Simulation summary

LDA predicts that a neutral V_In center in hexagonal In2N2Sr (P63/mmc) (40-atom cell, chemical potentials of the pure elements) (remark: doubtful: it includes the strain energy of another functional's geometry) has a formation energy of 4.49 eV. GGA-PBEsol gives a neutral V_Te center (site 2 of 3) in trigonal ordered MoS0.5Te1.5 (P3m1) (24-atom cell, chemical potentials of the pure elements) (remark: doubtful: it includes the strain energy of another functional's geometry) a formation energy of 2.44 eV. r²SCAN+D3(BJ)-ATM predicts that a neutral V_Rh center in cubic MgRh4Sr (F-43m) (24-atom cell, chemical potentials of the pure elements) has a formation energy of 1.07 eV. r²SCAN predicts that a neutral Si-on-Mn antisite (next to 10 Mn and 2 Si) in Mn5Si (P-62m) (36-atom cell, Mn-rich) (remark: doubtful: the reference from which the result counts may be unsound) has a formation energy of -2.53 eV. r²SCAN predicts that a neutral C_i center in monoclinic CSe5Y6 (C2/m) (36-atom cell, chemical potentials of the pure elements) has a formation energy of -0.65 eV. PET-OMat-S (machine-learned potential) gives a neutral Pt_Zn center in tetragonal Pt2ScZn (I4/mmm) (32-atom cell, chemical potentials of the pure elements) a formation energy of -0.15 eV. LDA predicts that a neutral N vacancy in In5N2PAs2 (Imm2) (30-atom cell, from the pure elements) (remark: doubtful: it includes the strain energy of another functional's geometry) has a formation energy of 1.27 eV. AM05 gives a neutral V_Sc center in orthorhombic AuO3Sc (Cmmm) (30-atom cell, chemical potentials of the pure elements) (remark: doubtful: it includes the strain energy of another functional's geometry) a formation energy of 12.58 eV. HSE06+D3(BJ) gives a neutral As vacancy in AsP3 (R3m) (64-atom cell, As-rich) (remark: doubtful: it includes the strain energy of another functional's geometry) a formation energy of 2.70 eV. HSE gives a neutral V_S center in hexagonal B2Nb4SSn (P-6m2) (32-atom cell, chemical potentials of the pure elements) (remark: doubtful: it includes the strain energy of another functional's geometry) a formation energy of 3.93 eV. HSE gives a neutral Sr vacancy (20-fold site) in SrPt3 (R-3m) (36-atom cell, Pt-rich) (remark: doubtful: it includes the strain energy of another functional's geometry) a formation energy of 1.36 eV. r²SCAN gives a neutral Mg_Ag center in tetragonal Ag2BaMg6 (P4/mmm) (36-atom cell, chemical potentials of the pure elements) a formation energy of 0.54 eV. r²SCAN predicts that a neutral O vacancy (site 1 of 2) in FeSb2O6 (P42/mnm) (36-atom cell, from the pure elements) has a formation energy of 3.38 eV. LDA predicts that a neutral H_i center in orthorhombic Al3Ca4Si (Pmm2) (32-atom cell, chemical potentials of the pure elements) (remark: doubtful: it includes the strain energy of another functional's geometry) has a formation energy of -0.81 eV. r²SCAN gives a neutral Cs vacancy in Cs2SbOF5 (I4mm) (36-atom cell, from the pure elements) a formation energy of 5.70 eV. MACE-MPA-0 (machine-learned potential) gives a neutral B_i center in monoclinic Al8CaFe4 (C2/m) (26-atom cell, chemical potentials of the pure elements) a formation energy of 1.60 eV. optB86b-vdW gives a neutral Al_i center in orthorhombic Al2As3In2P (Amm2) (32-atom cell, chemical potentials of the pure elements) (remark: doubtful: it includes the strain energy of another functional's geometry) a formation energy of 3.15 eV. r²SCAN predicts that a neutral V_Rh center (5-fold site) in tetragonal CaGe2Rh2 (P4/nmm) (30-atom cell, chemical potentials of the pure elements) has a formation energy of 1.38 eV. WC gives a neutral V_Cd center in trigonal AgCdLaP2 (P3m1) (45-atom cell, chemical potentials of the pure elements) (remark: doubtful: it includes the strain energy of another functional's geometry) a formation energy of 2.21 eV. GGA-PBEsol gives a neutral Hf_Zr center in tetragonal Hf4N4Zr (I4/m) (36-atom cell, chemical potentials of the pure elements) a formation energy of 0.22 eV. GGA-PBEsol gives a neutral Cl vacancy in Sr2ScO3Cl (P4/nmm) (28-atom cell, from the pure elements) a formation energy of 4.45 eV. r²SCAN gives a neutral B_i center in tetragonal AlFe6Sn (P4/mmm) (32-atom cell, chemical potentials of the pure elements) (remark: doubtful: it includes the strain energy of another functional's geometry) a formation energy of 1.19 eV. PET-OMat-S (machine-learned potential) gives a neutral V_Mo center (next to 4 S and 2 Se) in monoclinic Mo3S7SeTi (Pm) (24-atom cell, chemical potentials of the pure elements) (remark: doubtful: it includes the strain energy of another functional's geometry) a formation energy of 5.65 eV. GGA-PBEsol predicts that a neutral Ni_Ge center in orthorhombic GeNiY (Pnma) (24-atom cell, chemical potentials of the pure elements) has a formation energy of 1.84 eV.